Computed values

Crystal & Space group & System & Method & Remark & Result & expt. \\
\hline
BaSr3La2O6 & C2 & - & DFT (PBEsol) & - & lattice constant a 6.326 Å; cell parameter along the b axis 10.97 Å; c 6.319 Å; D_calc 6.211 g/cm3; average distance from each atom to its closest neighbor 2.501 Å; β (conventional cell) 109.4 ° & - \\
ordered RuSi0.75Ge0.25 & R3 & +1.2% [1-100] uniaxial strain & DFT (r2SCAN) & - & average volume per atom 13.4 Å³/atom & - \\
silver aluminium selenide & P-4m2 & +3% (001) biaxial strain & hybrid DFT (HSE06) & - & onset of the high-absorption region (α ≥ 10/μm) 3.458 eV; reflectance (589 nm) 18.20 %; n(589 nm) 2.480; Im(ñ) at 589 nm 0.126; n(193 nm) 2.333; Im(ñ) at 193 nm 1.559 & unstrained AgAlSe2 (chalcopyrite, I-42d): refractive index 2.47 \\
CrPt5P & P4/mmm & no spin & r2SCAN-L & doubtful: it includes the strain energy of another functional's geometry & total energy with respect to the ferromagnetically initialized calculation 1264 meV per Cr atom & - \\